First-principles data

## MgZn3O4 [#31]
r2SCAN meta-GGA results
remark: no self-trapped carrier was found
EST(h⁺): 0.00 eV

## Li5AuO4 [#12]
r2SCAN meta-GGA results
EST(h⁺): 0.39 eV
self-trapped hole (STH) level above Ev: 1.00 eV